When the reaction N-H* + MoO2Cl2 → N-MoO2Cl* + HCl at a full inhibitor layer of HCOOH (bound by HCOOH + NH2* → CHO2* + NH3; 4.3 per nm²) on amorphous Si3N4, surface groups: 4.3 NH2/nm² + 4.3 NH/nm² (1.16 nm² cell, gas at 10 Pa) is calculated with transition-state theory on optB88-vdW//r²SCAN+rVV10 (remark: not checked against measurements; an unconfirmed saddle; its edge-sharing tetrahedra may be unusually reactive; one patch of a glass that a learned potential made; the slab has a lower form; with estimated vibrations), the log10 of the rate constant of the reaction from the adsorbed state in s⁻¹ (400 °C) is 4.7.